| crystal | space group | method | result |
|---|---|---|---|
| Zr$_{3}$Ti$_{2}$C$_{4}$N | Imm2, orthorhombic | r²SCAN | mean Zr–neighbor distance (6 nearest neighbors) 2.289 Å |
| Zr5TiO8 | Cmmm | r²SCAN | mean Zr–neighbor distance (6 nearest neighbors) 2.209 Å |
| Hf$_{2}$ZrTiGe$_{4}$O$_{16}$ | Pmm2, orthorhombic | HSE06 | mean Zr–neighbor distance (6 nearest neighbors) 2.062 Å |
| NaHfZr$_{2}$O$_{6}$ | Cm, monoclinic | r²SCAN | mean Zr–neighbor distance (6 nearest neighbors) 2.159 Å; mean Hf–neighbor distance (6 nearest neighbors) 2.090 Å |
| Zr2TiPtS8 | P2/m | HSE06+D3 | mean Zr–neighbor distance (6 nearest neighbors) 2.534 Å |
| NaHf2ZrO6 | Cm | r²SCAN | mean Zr–neighbor distance (6 nearest neighbors) 2.183 Å; mean Hf–neighbor distance (6 nearest neighbors) 2.101 Å |
| Ge$_{2}$ZrSnS$_{2}$Se$_{6}$ | P1, triclinic | r2SCAN+rVV10 | mean Zr–neighbor distance (6 nearest neighbors) 2.687 Å |